First-principles data

NbPd in Pmma; DFT (PBEsol); transverse sound velocity vt of the polycrystalline aggregate 2.539 km/s; Debye temperature ΘD from the average sound velocity 339.0 K
BaSrCu2Sb2 in Imm2; SevenNet-l3i5 (machine-learned potential); transverse sound velocity vt of the polycrystalline aggregate 1.880 km/s; Debye temperature ΘD from the average sound velocity 205.8 K
AgAlO2 in I-42d; r2SCAN meta-GGA; transverse sound velocity vt of the polycrystalline aggregate 2.249 km/s; Debye temperature ΘD from the average sound velocity 325.3 K
Ta2S5 in C2/c; DFT (PBEsol); transverse sound velocity vt of the polycrystalline aggregate 2.334 km/s; Debye temperature ΘD from the average sound velocity 280.8 K
ordered Na0.75Li1.25Te in P-43m; PET-OMat-S (machine-learned potential); transverse sound velocity vt of the polycrystalline aggregate 1.800 km/s; Debye temperature ΘD from the average sound velocity 199.8 K
Mg4Ag5PdSn2 in Cm; DFT (PBEsol); transverse sound velocity vt of the polycrystalline aggregate 1.798 km/s; Debye temperature ΘD from the average sound velocity 230.0 K
SrCe3Hg4 in Im-3m; PET-OMat-S (machine-learned potential); transverse sound velocity vt of the polycrystalline aggregate 1.330 km/s; Debye temperature ΘD from the average sound velocity 143.7 K
Cu2GaBTe2Se2 in C2; PET-MAD-S 1.6 (machine-learned potential); transverse sound velocity vt of the polycrystalline aggregate 2.354 km/s; Debye temperature ΘD from the average sound velocity 279.3 K
BaSr2La3N3O3 in Cm; MACE-MPA-0+D3(BJ) (machine-learned potential); transverse sound velocity vt of the polycrystalline aggregate 2.897 km/s; Debye temperature ΘD from the average sound velocity 363.5 K
AgRhCu3 in P2/m; PET-OMat-S (machine-learned potential); transverse sound velocity vt of the polycrystalline aggregate 2.241 km/s; Debye temperature ΘD from the average sound velocity 313.8 K
Sr2Li2HfSe5 in C2/m; DFT (PBEsol); transverse sound velocity vt of the polycrystalline aggregate 2.105 km/s; Debye temperature ΘD from the average sound velocity 243.0 K
ordered TaSi0.5Ge0.5 in Cmmm; DFT (PBEsol); transverse sound velocity vt of the polycrystalline aggregate 2.613 km/s; Debye temperature ΘD from the average sound velocity 345.7 K
TiRh2Zn in Pmmm; HSE06 hybrid DFT; transverse sound velocity vt of the polycrystalline aggregate 3.155 km/s; Debye temperature ΘD from the average sound velocity 436.2 K
Fr2Ag3Au3S4 in P-1; r2SCAN meta-GGA; transverse sound velocity vt of the polycrystalline aggregate 0.981 km/s; Debye temperature ΘD from the average sound velocity 103.1 K
SrCaZnBiAs in Cmc2_1; PET-OMat-S (machine-learned potential); transverse sound velocity vt of the polycrystalline aggregate 2.130 km/s; Debye temperature ΘD from the average sound velocity 229.6 K
TiSi in Cmcm; DFT (PBEsol); transverse sound velocity vt of the polycrystalline aggregate 4.725 km/s; Debye temperature ΘD from the average sound velocity 639.6 K
LiSc2O3H in Immm; DFT (PBEsol); transverse sound velocity vt of the polycrystalline aggregate 5.200 km/s; Debye temperature ΘD from the average sound velocity 839.0 K
CsRb5Au2Br4 in C2/m; DFT (PBEsol); transverse sound velocity vt of the polycrystalline aggregate 1.190 km/s; Debye temperature ΘD from the average sound velocity 114.4 K
Al2Ga2SiO8 in C2/m; MACE-MPA-0 (machine-learned potential); transverse sound velocity vt of the polycrystalline aggregate 4.716 km/s; Debye temperature ΘD from the average sound velocity 719.9 K
Cd2Zn2S3Se in Cmm2; DFT (PBEsol); transverse sound velocity vt of the polycrystalline aggregate 2.184 km/s; Debye temperature ΘD from the average sound velocity 258.4 K
Ta2MoCu6Al3 in Cmmm; MACE-MPA-0 (machine-learned potential); transverse sound velocity vt of the polycrystalline aggregate 2.494 km/s; Debye temperature ΘD from the average sound velocity 349.7 K
Rh4Bi4SeS3 in R3; PET-OMat-S+D3(BJ) (machine-learned potential); transverse sound velocity vt of the polycrystalline aggregate 2.392 km/s; Debye temperature ΘD from the average sound velocity 294.4 K
AlZn2SbSO5 in P1; DFT (PBEsol); transverse sound velocity vt of the polycrystalline aggregate 3.217 km/s; Debye temperature ΘD from the average sound velocity 469.6 K
La2Cu4Zn3Hg in C222; r2SCAN meta-GGA; transverse sound velocity vt of the polycrystalline aggregate 1.328 km/s; Debye temperature ΘD from the average sound velocity 168.6 K